{"compound": "CaGa", "space_group": "Pnma", "method": "DFT (r2SCAN)", "perceptual lightness L*": 75, "CIE a*": 3, "yellowness (b*)": 5, "C*ab": 6}
{"compound": "NbV₃C₂", "space_group": "Imma", "method": "DFT (r2SCAN)", "perceptual lightness L*": 78, "CIE a*": -1, "yellowness (b*)": 2, "C*ab": 2}
{"compound": "Ti₂V₃Ru", "space_group": "R3̄m", "method": "DFT (r2SCAN)", "perceptual lightness L*": 83, "CIE a*": 5, "yellowness (b*)": 4, "C*ab": 6}
{"compound": "YRh₃H₆", "space_group": "R32", "method": "DFT (r2SCAN)", "perceptual lightness L*": 75, "CIE a*": -9, "yellowness (b*)": 22, "C*ab": 24}